Computed values

We ran r²SCAN+rVV10 on TaCl5 adsorbed on amorphous InGaZnO4 with 6.9 OH per nm² (coverage 0.86 per nm², intact) (remark: one small patch, and a learned potential made the glass; the surface is metastable, as it has a lower form; at best metastable, as a reacted form is lower in r2SCAN+rVV10; a bond of the surface opens) and found that its deformation energy of the surface is 3.72 eV, its deformation energy of the adsorbate is 2.22 eV, its interaction energy of the deformed adsorbate and surface is -8.78 eV, its nonlocal dispersion term of the adsorption energy is -0.48 eV, its zero-point energy change on adsorption is 0.02 eV and its highest harmonic wavenumber of the adsorbate is 382 cm-1.
We ran harmonic transition-state theory on r²SCAN+rVV10//rev-vdW-DF2 on CH3C(a) → CH3(a) + C(a) on the cobalt (0001) surface (remark: the same calculation in rev-vdW-DF2 missed its lab check on barriers) and found that its log10 of the forward rate constant in s⁻¹ (200 °C) is -7.1, its log10 of the forward rate constant in s⁻¹ (300 °C) is -3.6, its log10 of the forward rate constant in s⁻¹ (400 °C) is -1.1 and its log10 of the backward rate constant in s⁻¹ (300 °C, per site at unit coverages) is 3.5.
When B on Ga's site next to a vacancy of Ga in wurtzite GaN (space group P63mc) (net spin 1 μB at charge -2 and 0 μB at charge -3) is calculated with r2SCAN meta-GGA (remark: such values missed their lab check), the relaxation energy (charge -2, from the geometry of charge -3) is 0.36 eV, the Huang Rhys factor (charge -2, from the geometry of charge -3) is 6.9, the effective phonon energy (charge -2, along the -2/-3 configuration coordinate) is 40 meV, the relaxation energy (charge -3, from the geometry of charge -2) is 0.62 eV, the Huang Rhys factor (charge -3, from the geometry of charge -2) is 12 and the effective phonon energy (charge -3, along the -2/-3 configuration coordinate) is 47 meV.
When a gain peak (mostly the symmetric C-H stretch of CH3 bonded to O) in the infrared difference spectrum (after less before, reacting groups only, field normal to the surface, 20 cm-1 line width) of the step O-H* + Hf(MeCp)2Me(OMe) → O-Hf(MeCp)2(OMe)* + CH4 on α-cristobalite SiO2(101) with 4.9 single silanols per nm² (1.6 nm² cell) is calculated with r²SCAN+rVV10 (remark: such values missed their lab check in r2SCAN+rVV10; the product may have lower forms), the harmonic wavenumber is 2977 cm-1.